Simulation summary

crystal, system, method, remark, shortest adsorbate-to-substrate W–Si bond distance [Å], nearest-neighbour distance from adsorbate W to surface W [Å], shortest adsorbate-to-substrate O–Si bond distance [Å], shortest adsorbate-to-substrate O–W bond distance [Å], length of the W–Cl bond in the adsorbed state [Å], longest tungsten-oxygen bond length in the adsorbate [Å]
WO2Cl* on Si-terminated tetragonal WSi2(112) with O* preadsorbed at 12.9 nm⁻², periodic surface cell of 1.24 square nanometres, rev-vdW-DF2, "the surface itself rearranges; the layer rearranges into a higher form than its reference, and a lower one may exist; may include a further rebuilding of the surface", 2.49, 3.25, 1.66, 2.24, 2.31, 2.08